HSE06 on r2SCAN+rVV10 geometries predicts that Sc substituting for Al paired with an N vacancy at the 180° domain wall on (10-10) in wurtzite AlN (the zigzag inversion boundary IDB*, charge +1, defect at (0.333, 0.667, 0) and (0.333, 0.667, 0.5) of the non-polar parent's cell, one defect per 93 Å² of wall, wall moving held flat) (remark: not checked against measurements; uncorrected for its images' field, which can attract the wall) has a barrier for the wall to step through the defect (easier direction) of 2.775 eV, a barrier for the wall to step through the defect (harder direction) of 3.305 eV, a highest overall climb for the wall to pass the defect (easier direction) of 3.305 eV and a highest overall climb for the wall to pass the defect (harder direction) of 3.555 eV.
r2SCAN+rVV10 predicts that Be in place of Zn at the 180° domain wall on (21-30) in wurtzite ZnO (an IDB* with a kink every 2½ cells, whose step moves those kinks, charge 0, one defect per 89 Å² of wall) (remark: not checked against measurements) has a barrier for the wall to step through the defect (easier direction) of 0.671 eV, a barrier for the wall to step through the defect (harder direction) of 0.673 eV, a highest overall climb for the wall to pass the defect (easier direction) of 0.671 eV, a highest overall climb for the wall to pass the defect (harder direction) of 0.691 eV and a barrier for the same area of wall without the defect of 0.491 eV.
HSE06 on r2SCAN+rVV10 geometries gives N in place of O at the 180° domain wall on (11-20) in R3c LiNbO3 (the Y wall, charge -1, defect at (0.875, 0.25, 0.625) of the non-polar parent's rhombohedral cell, one defect per 82 Å² of wall) (remark: not checked against measurements; uncorrected for its images' field, which can attract the wall) a barrier for the wall to step through the defect (easier direction) of 0.175 eV, a barrier for the wall to step through the defect (harder direction) of 0.178 eV, a highest overall climb for the wall to pass the defect (easier direction) of 0.297 eV and a highest overall climb for the wall to pass the defect (harder direction) of 0.298 eV.
r2SCAN on r2SCAN+rVV10 geometries gives an O vacancy at the 180° domain wall on (110) in polar orthorhombic (Pca2₁) HfO2 (with the tetragonal pattern reversed and the polar layers in register, charge +2, defect at (0.25, 0.75, 0.25) of the non-polar parent's cell, 3-fold O site, one defect per 73 Å² of wall, wall moving with oxygen crossing the cation plane) (remark: not checked against measurements; depends on the cell's width; uncorrected for its images' field, which can attract the wall) a barrier for the wall to step through the defect (easier direction) of 0.263 eV, a barrier for the wall to step through the defect (harder direction) of 1.287 eV, a highest overall climb for the wall to pass the defect (easier direction) of 1.246 eV and a highest overall climb for the wall to pass the defect (harder direction) of 1.287 eV.
r2SCAN on r2SCAN+rVV10 geometries gives N-doped 180° (100) domain wall (N on the O site) in the polar orthorhombic Pca2_1 phase of Hf0.5Zr0.5O2 (with the tetragonal pattern reversed and the polar layers in register, cations ordered in planes that alternate along c, charge -1, defect at (0.25, 0.25, 0.25) of the non-polar parent's cell, 4-fold O site, one defect per 51 Å² of wall, wall moving with oxygen crossing the cation plane) (remark: not checked against measurements; a lower state, in which the wall leaves or distant rows reverse, isn't counted; uncorrected for its images' field, which can attract the wall) a barrier for the wall to step through the defect (easier direction) of 0.024 eV and a barrier for the wall to step through the defect (harder direction) of 0.164 eV.
LDA on r2SCAN+rVV10 geometries predicts that Ta-doped 180° (010) domain wall (Ta on the Zr site) in the polar orthorhombic Pca2_1 phase of ZrO2 (with the tetragonal pattern reversed and the polar layers in register, which is locally Pbca, charge +1, defect at (0, 0, 0) of the non-polar parent's cell, one defect per 54 Å² of wall, wall moving with oxygen crossing the cation plane) (remark: not checked against measurements; uncorrected for its images' field, which can attract the wall) has a barrier for the wall to step through the defect (easier direction) of 0.831 eV, a barrier for the wall to step through the defect (harder direction) of 0.853 eV, a highest overall climb for the wall to pass the defect (easier direction) of 0.862 eV and a highest overall climb for the wall to pass the defect (harder direction) of 0.863 eV.
PBEsol on r2SCAN+rVV10 geometries predicts that Hf substituting for Al at the 180° domain wall on (21-30) in wurtzite AlN (an IDB* with a kink every 2½ cells, whose step moves those kinks, at +4% biaxial strain across the polar axis, charge +1, one defect per 83 Å² of wall) (remark: not checked against measurements; uncorrected for its images' field, which can attract the wall) has a barrier for the wall to step through the defect (easier direction) of 0.379 eV, a barrier for the wall to step through the defect (harder direction) of 0.383 eV, a highest overall climb for the wall to pass the defect (easier direction) of 0.721 eV and a highest overall climb for the wall to pass the defect (harder direction) of 0.734 eV.
HSE06 on r2SCAN+rVV10 geometries predicts that Hf-doped 180° (100) domain wall (Hf on the Zr site) in the polar orthorhombic Pca2_1 phase of ZrO2 (with the tetragonal pattern reversed and the polar layers in register, charge 0, defect at (0, 0, 0) of the non-polar parent's cell, one defect per 51 Å² of wall, wall moving with oxygen crossing the cation plane) (remark: not checked against measurements) has a barrier for the wall to step through the defect (easier direction) of 0.091 eV, a barrier for the wall to step through the defect (harder direction) of 0.110 eV, a highest overall climb for the wall to pass the defect (easier direction) of 0.118 eV, a highest overall climb for the wall to pass the defect (harder direction) of 0.123 eV and a barrier for the same area of wall without the defect of 0.079 eV.
HSE06 on r2SCAN+rVV10 geometries gives a vacancy of Al paired with O in place of N at the 180° domain wall on (11-20) in wurtzite AlN (the armchair inversion boundary, charge -2, defect at (0.333, 0.667, 0) and (0.333, 0.667, -0.5) of the non-polar parent's cell, one defect per 107 Å² of wall, wall moving held flat) (remark: not checked against measurements; the defect partly reverses its neighbours; uncorrected for its images' field, which can attract the wall) a barrier for the wall to step through the defect (easier direction) of 0.914 eV, a barrier for the wall to step through the defect (harder direction) of 1.260 eV, a highest overall climb for the wall to pass the defect (easier direction) of 2.274 eV and a highest overall climb for the wall to pass the defect (harder direction) of 3.119 eV.
r2SCAN+rVV10 predicts that a vacancy of O at the 180° domain wall on (010) in polar orthorhombic (Pca21) Hf0.5Zr0.5O2 (with the tetragonal pattern reversed and the polar layers in register, which is locally Pbca, cations ordered in planes that alternate along c, at +1% biaxial strain across the polar axis, charge 0, defect at (0.25, 0.75, 0.25) of the non-polar parent's cell, 3-fold O site, one defect per 53 Å² of wall, wall moving with oxygen crossing the cation plane) (remark: not checked against measurements) has a barrier for the wall to step through the defect (easier direction) of 0.721 eV, a barrier for the wall to step through the defect (harder direction) of 0.780 eV, a highest overall climb for the wall to pass the defect (easier direction) of 0.820 eV, a highest overall climb for the wall to pass the defect (harder direction) of 0.833 eV and a barrier for the same area of wall without the defect of 0.780 eV.
PBEsol on r2SCAN+rVV10 geometries gives K in place of Li at the 180° domain wall on (11-20) in R3c LiNbO3 (the Y wall, charge 0, defect at (0.25, 0.25, 0.25) of the non-polar parent's rhombohedral cell, one defect per 82 Å² of wall) (remark: not checked against measurements) a barrier for the wall to step through the defect (easier direction) of 0.063 eV, a barrier for the wall to step through the defect (harder direction) of 0.138 eV, a highest overall climb for the wall to pass the defect (easier direction) of 0.279 eV, a highest overall climb for the wall to pass the defect (harder direction) of 0.280 eV and a barrier for the same area of wall without the defect of 0.172 eV.
r2SCAN+rVV10 predicts that Li substituting for Zn at the 180° domain wall on (21-30) in wurtzite ZnO (an IDB* with a kink every 2½ cells, whose step moves those kinks, charge -1, one defect per 89 Å² of wall) (remark: not checked against measurements; uncorrected for its images' field, which can attract the wall) has a barrier for the wall to step through the defect (easier direction) of 0.455 eV, a barrier for the wall to step through the defect (harder direction) of 0.455 eV, a highest overall climb for the wall to pass the defect (easier direction) of 0.549 eV and a highest overall climb for the wall to pass the defect (harder direction) of 0.577 eV.
r2SCAN+rVV10 predicts that La in place of Hf paired with a vacancy of O at the 180° domain wall on (010) in polar orthorhombic (Pca21) HfO2 (with the tetragonal pattern reversed and the polar layers in register, which is locally Pbca, charge +1, defect at (0, 0, 0) and (-0.25, -0.25, -0.25) of the non-polar parent's cell, 3-fold O site, one defect per 53 Å² of wall, wall moving with oxygen crossing the cation plane) (remark: not checked against measurements; the defect changes its form as the wall passes; a layer can be half reversed, so the wall's places are only nominal; uncorrected for its images' field, which can attract the wall) has a barrier for the wall to step through the defect (easier direction) of 0.695 eV, a barrier for the wall to step through the defect (harder direction) of 1.878 eV, a highest overall climb for the wall to pass the defect (easier direction) of 0.942 eV and a highest overall climb for the wall to pass the defect (harder direction) of 2.108 eV.
LDA on r2SCAN+rVV10 geometries predicts that Mg in place of Al at the 180° domain wall on (21-30) in wurtzite AlN (an IDB* with a kink every 2½ cells, whose step moves those kinks, at +2% biaxial strain across the polar axis, charge -1, one defect per 82 Å² of wall) (remark: not checked against measurements; uncorrected for its images' field, which can attract the wall) has a barrier for the wall to step through the defect (easier direction) of 0.659 eV, a barrier for the wall to step through the defect (harder direction) of 0.665 eV, a highest overall climb for the wall to pass the defect (easier direction) of 0.886 eV and a highest overall climb for the wall to pass the defect (harder direction) of 0.954 eV.
LDA on r2SCAN+rVV10 geometries gives Si substituting for Al at the 180° domain wall on (21-30) in wurtzite AlN (an IDB* with a kink every 2½ cells, whose step moves those kinks, at +2% biaxial strain across the polar axis, charge +1, one defect per 82 Å² of wall) (remark: not checked against measurements; uncorrected for its images' field, which can attract the wall) a barrier for the wall to step through the defect (easier direction) of 1.313 eV, a barrier for the wall to step through the defect (harder direction) of 1.315 eV, a highest overall climb for the wall to pass the defect (easier direction) of 1.350 eV and a highest overall climb for the wall to pass the defect (harder direction) of 1.405 eV.
HSE06 on r2SCAN+rVV10 geometries gives paired Sc_Al and O_N substituents at the 180° DW on (10-10) in wz-AlN (the zigzag inversion boundary IDB*, charge +1, defect at (0.333, 0.667, 0) and (0.667, 0.333, 0) of the non-polar parent's cell, one defect per 93 Å² of wall, wall moving held flat) (remark: not checked against measurements; uncorrected for its images' field, which can attract the wall) a barrier for the wall to step through the defect (easier direction) of 2.459 eV, a barrier for the wall to step through the defect (harder direction) of 2.484 eV, a highest overall climb for the wall to pass the defect (easier direction) of 3.184 eV and a highest overall climb for the wall to pass the defect (harder direction) of 3.251 eV.
PBEsol on r2SCAN+rVV10 geometries gives C substituting for N at the 180° domain wall on (10-10) in wurtzite AlN (the zigzag inversion boundary IDB*, at +2% biaxial strain across the polar axis, charge -1, one defect per 93 Å² of wall, wall moving held flat) (remark: not checked against measurements; uncorrected for its images' field, which can attract the wall) a barrier for the wall to step through the defect (easier direction) of 2.161 eV, a barrier for the wall to step through the defect (harder direction) of 2.188 eV, a highest overall climb for the wall to pass the defect (easier direction) of 2.336 eV and a highest overall climb for the wall to pass the defect (harder direction) of 2.356 eV.
HSE06 on r2SCAN+rVV10 geometries gives Er in place of Li at the 180° domain wall on (11-20) in R3c LiNbO3 (the Y wall, charge +2, defect at (0.25, 0.25, 0.25) of the non-polar parent's rhombohedral cell, one defect per 82 Å² of wall) (remark: not checked against measurements; uncorrected for its images' field, which can attract the wall) a barrier for the wall to step through the defect (easier direction) of 0.102 eV, a barrier for the wall to step through the defect (harder direction) of 0.104 eV, a highest overall climb for the wall to pass the defect (easier direction) of 0.251 eV and a highest overall climb for the wall to pass the defect (harder direction) of 0.252 eV.
r2SCAN on r2SCAN+rVV10 geometries predicts that Al substituting for Zn at the 180° domain wall on (10-10) in wurtzite ZnO (the zigzag inversion boundary IDB*, charge +1, one defect per 101 Å² of wall, wall moving held flat) (remark: not checked against measurements; uncorrected for its images' field, which can attract the wall) has a barrier for the wall to step through the defect (easier direction) of 1.445 eV, a barrier for the wall to step through the defect (harder direction) of 1.597 eV, a highest overall climb for the wall to pass the defect (easier direction) of 1.597 eV and a highest overall climb for the wall to pass the defect (harder direction) of 1.599 eV.
LDA on r2SCAN+rVV10 geometries gives Zn substituting for Al at the 180° domain wall on (10-10) in wurtzite AlN (the zigzag inversion boundary IDB*, charge -1, one defect per 93 Å² of wall, wall moving held flat) (remark: not checked against measurements; uncorrected for its images' field, which can attract the wall) a barrier for the wall to step through the defect (easier direction) of 2.876 eV, a barrier for the wall to step through the defect (harder direction) of 3.094 eV, a highest overall climb for the wall to pass the defect (easier direction) of 3.094 eV and a highest overall climb for the wall to pass the defect (harder direction) of 3.113 eV.
PBEsol on r2SCAN+rVV10 geometries gives Gd in place of Hf at the 180° domain wall on (010) in polar orthorhombic (Pca21) HfO2 (with the tetragonal pattern reversed and the polar layers in register, which is locally Pbca, charge -1, defect at (0, 0, 0) of the non-polar parent's cell, one defect per 53 Å² of wall, wall moving with oxygen staying in its cation tetrahedron) (remark: not checked against measurements; uncorrected for its images' field, which can attract the wall) a barrier for the wall to step through the defect (easier direction) of 1.788 eV, a barrier for the wall to step through the defect (harder direction) of 1.840 eV, a highest overall climb for the wall to pass the defect (easier direction) of 2.113 eV and a highest overall climb for the wall to pass the defect (harder direction) of 2.156 eV.
r2SCAN on r2SCAN+rVV10 geometries predicts that a vacancy of O at the 180° domain wall on (010) in polar orthorhombic (Pca21) ZrO2 (with the tetragonal pattern reversed and the polar layers in register, which is locally Pbca, charge +2, defect at (0.25, 0.25, 0.25) of the non-polar parent's cell, 4-fold O site, one defect per 54 Å² of wall, wall moving with oxygen crossing the cation plane) (remark: not checked against measurements; uncorrected for its images' field, which can attract the wall) has a barrier for the wall to step through the defect (easier direction) of 1.139 eV, a barrier for the wall to step through the defect (harder direction) of 1.212 eV, a highest overall climb for the wall to pass the defect (easier direction) of 1.293 eV and a highest overall climb for the wall to pass the defect (harder direction) of 1.293 eV.
PBEsol on r2SCAN+rVV10 geometries predicts that Si-doped 180° (010) domain wall (Si on the Hf site) in the polar orthorhombic Pca2_1 phase of Hf0.5Zr0.5O2 (with the tetragonal pattern reversed and the polar layers in register, which is locally Pbca, cations ordered in planes that alternate along c, charge 0, defect at (0, 0, 0) of the non-polar parent's cell, one defect per 53 Å² of wall, wall moving with oxygen crossing the cation plane) (remark: not checked against measurements) has a barrier for the wall to step through the defect (easier direction) of 0.368 eV, a barrier for the wall to step through the defect (harder direction) of 0.739 eV, a highest overall climb for the wall to pass the defect (easier direction) of 1.076 eV, a highest overall climb for the wall to pass the defect (harder direction) of 1.088 eV and a barrier for the same area of wall without the defect of 0.729 eV.
PBEsol on r2SCAN+rVV10 geometries predicts that La substituting for Ga at the 180° domain wall on (21-30) in wurtzite GaN (an IDB* with a kink every 2½ cells, whose step moves those kinks, charge 0, one defect per 87 Å² of wall) (remark: not checked against measurements) has a barrier for the wall to step through the defect (easier direction) of 0.770 eV, a barrier for the wall to step through the defect (harder direction) of 0.793 eV, a highest overall climb for the wall to pass the defect (easier direction) of 1.278 eV, a highest overall climb for the wall to pass the defect (harder direction) of 1.388 eV and a barrier for the same area of wall without the defect of 1.095 eV.
PBEsol on r2SCAN+rVV10 geometries gives P substituting for N at the 180° domain wall on (10-10) in wurtzite AlN (the zigzag inversion boundary IDB*, charge 0, one defect per 93 Å² of wall, wall moving held flat) (remark: not checked against measurements) a barrier for the wall to step through the defect (easier direction) of 3.004 eV, a barrier for the wall to step through the defect (harder direction) of 3.065 eV, a highest overall climb for the wall to pass the defect (easier direction) of 3.145 eV, a highest overall climb for the wall to pass the defect (harder direction) of 3.172 eV and a barrier for the same area of wall without the defect of 2.868 eV.
HSE06 on r2SCAN+rVV10 geometries gives Si-doped 180° (010) domain wall (Si on the Hf site) in the polar orthorhombic Pca2_1 phase of HfO2 (with the tetragonal pattern reversed and the polar layers in register, which is locally Pbca, at +1% biaxial strain across the polar axis, charge 0, defect at (0, 0, 0) of the non-polar parent's cell, one defect per 53 Å² of wall, wall moving with oxygen crossing the cation plane) (remark: not checked against measurements; a lower path may be missing) a barrier for the wall to step through the defect (easier direction) of 0.848 eV, a barrier for the wall to step through the defect (harder direction) of 1.176 eV, a highest overall climb for the wall to pass the defect (easier direction) of 1.638 eV and a highest overall climb for the wall to pass the defect (harder direction) of 1.639 eV.
LDA on r2SCAN+rVV10 geometries predicts that a proton bound to O at the 180° domain wall on (100) in tetragonal PbTiO3 (with a and b clamped to SrTiO3, charge +1, defect at (0, 0.5, 0.5) of the non-polar parent's cell, one defect per 65 Å² of wall, wall moving held flat) (remark: not checked against measurements; uncorrected for its images' field, which can attract the wall; may not be converged with the cell's length) has a barrier for the wall to step through the defect (easier direction) of 0.291 eV, a barrier for the wall to step through the defect (harder direction) of 0.448 eV, a highest overall climb for the wall to pass the defect (easier direction) of 0.532 eV and a highest overall climb for the wall to pass the defect (harder direction) of 0.562 eV.
HSE06 on r2SCAN+rVV10 geometries gives Ga substituting for Al at the 180° domain wall on (10-10) in wurtzite AlN (the zigzag inversion boundary IDB*, charge 0, one defect per 93 Å² of wall, wall moving held flat) (remark: not checked against measurements) a barrier for the wall to step through the defect (easier direction) of 3.138 eV, a barrier for the wall to step through the defect (harder direction) of 3.155 eV, a highest overall climb for the wall to pass the defect (easier direction) of 3.201 eV, a highest overall climb for the wall to pass the defect (harder direction) of 3.202 eV and a barrier for the same area of wall without the defect of 3.071 eV.
LDA on r2SCAN+rVV10 geometries gives H⁺ bonded to N at the 180° (21-30) domain wall in wurtzite AlN (an IDB* with a kink every 2½ cells, whose step moves those kinks, charge +1, one defect per 82 Å² of wall) (remark: not checked against measurements; the defect partly reverses its neighbours; uncorrected for its images' field, which can attract the wall) a barrier for the wall to step through the defect (easier direction) of 0.736 eV, a barrier for the wall to step through the defect (harder direction) of 0.739 eV, a highest overall climb for the wall to pass the defect (easier direction) of 1.573 eV and a highest overall climb for the wall to pass the defect (harder direction) of 1.664 eV.
r2SCAN+rVV10 gives F-doped 180° (010) domain wall (F on the O site) in the polar orthorhombic Pca2_1 phase of HfO2 (with the tetragonal pattern kept and the polar layers in register, charge +1, defect at (0.25, 0.75, 0.25) of the non-polar parent's cell, 3-fold O site, one defect per 53 Å² of wall, wall moving with oxygen staying in its cation tetrahedron) (remark: not checked against measurements; uncorrected for its images' field, which can attract the wall) a barrier for the wall to step through the defect (easier direction) of 0.296 eV, a barrier for the wall to step through the defect (harder direction) of 0.296 eV, a highest overall climb for the wall to pass the defect (easier direction) of 0.303 eV and a highest overall climb for the wall to pass the defect (harder direction) of 0.307 eV.
PBEsol on r2SCAN+rVV10 geometries predicts that Al-doped 180° (100) domain wall (Al on the Hf site) in the polar orthorhombic Pca2_1 phase of HfO2 (with the tetragonal pattern kept and the polar layers in register, charge -1, defect at (0, 0, 0) of the non-polar parent's cell, one defect per 51 Å² of wall, wall moving with oxygen staying in its cation tetrahedron) (remark: not checked against measurements; the fixed cell favours places midway through a step; depends on the cell's width; uncorrected for its images' field, which can attract the wall) has a barrier for the wall to step through the defect (easier direction) of 0.200 eV, a barrier for the wall to step through the defect (harder direction) of 0.200 eV, a highest overall climb for the wall to pass the defect (easier direction) of 0.394 eV and a highest overall climb for the wall to pass the defect (harder direction) of 0.402 eV.
r2SCAN on r2SCAN+rVV10 geometries predicts that Ti substituting for Al at the 180° domain wall on (10-10) in wurtzite AlN (the zigzag inversion boundary IDB*, charge +1, one defect per 93 Å² of wall, wall moving held flat) (remark: not checked against measurements; uncorrected for its images' field, which can attract the wall) has a barrier for the wall to step through the defect (easier direction) of 2.826 eV, a barrier for the wall to step through the defect (harder direction) of 2.860 eV, a highest overall climb for the wall to pass the defect (easier direction) of 3.184 eV and a highest overall climb for the wall to pass the defect (harder direction) of 3.226 eV.